First-principles data

| crystal | symmetry | case | method | result |
|---|---|---|---|---|
| SbBrCl₂ | Pnma | - | r2SCAN+rVV10 | formation energy per atom -0.95 eV atom⁻¹ |
| NaBa2Te3 | C2/m | - | HSE06 | calculated minimum direct energy gap 1.38 eV |
| YOBr | P4/nmm | - | r2SCAN+rVV10 | cell volume per atom 20.1 Å³/atom |
| Cs₄CuO₃ | C2/m | - | r²SCAN | cell volume per atom 27.8 Å³/atom |
| UO₂Cl | Cmmm | - | r2SCAN+rVV10 | shear modulus μ 22 GPa; elastic modulus 60 GPa |
| Rb2AgVS4 | Fddd | - | r2SCAN+rVV10 | energy required to release solid S 0.53 eV atom⁻¹; relative mass loss Δm/m0 for the first S removal step 6.2 % |
| Ba₂TeF₂ | I4/mmm | temperature: 300 | PET-OMAD, anharmonic (SCPH), on a structure that the potential relaxed and DFT didn't | static ω_min in the supercell (SCPH, ML potential, T = 300 K) 20 cm-1; static frequency of the softest cell-doubling mode at 300 K (SCPH, machine-learned potential) 33 cm-1; static frequency of the lowest Γ-point optical phonon, if polar, at 300 K from SCPH with a machine-learned potential 73 cm-1; anharmonicity measure σ^A at 300 K (SCPH, MLIP) 0.31; MLIP-based SCPH lattice vibrational free energy at 300 K -41.9 meV atom⁻¹; lowest temperature of dynamical stability from SCPH with an MLIP 0.0 K |
| Ni₃Al₆Si | R-3m | - | PBE | formation energy per atom -0.46 eV atom⁻¹ |